First-principles data

the aqueous equilibrium [Ga(H2O)6]³⁺ + P2O7⁴⁻ ⇌ [Ga(HP2O7)(OH)(H2O)3]⁻ + 2 H2O, ligand, in any protonation state: pyrophosphate
functional: PBE0-D3(BJ)/SMD//B3LYP-D4 with 12 explicit outer waters
remark: the same calculation in ωB97M-V/SMD missed its lab check; the method's mean absolute error on like measurements is 2.2 log units
log K for binding at 25 °C: 16.8